Computed values

BEEF-vdW on rescaled rev-vdW-DF2 geometries predicts that N_Cu in the outermost atomic layer of Cu(110) (N relaxes off the site) (remark: the same calculation in rev-vdW-DF2 missed its lab check on pure metals) has a ΔE<sub>sub</sub> (N from NH<sub>3</sub>(g) − 3/2 H<sub>2</sub>(g), Cu to Cu(s)) of 2.50 eV and a segregation energy relative to the equivalent site 3.7 Å below the surface (negative if this site is favored) of -1.10 eV.